Calculations on La4Ni2GaSi3BrF (space group R3m, No. 160) with r2SCAN+rVV10, with faces that a learned potential relaxed and DFT didn't yield a formation energy of a 5 nm particle, from slabs that a learned potential relaxed and DFT didn't of -1.207 eV per atom.
With r2SCAN+U+rVV10, with faces that a learned potential relaxed and DFT didn't, we obtain for NaNi3O6 (space group C2/m, No. 12) a formation energy of a 5 nm particle, from slabs that a learned potential relaxed and DFT didn't of -0.924 eV per atom.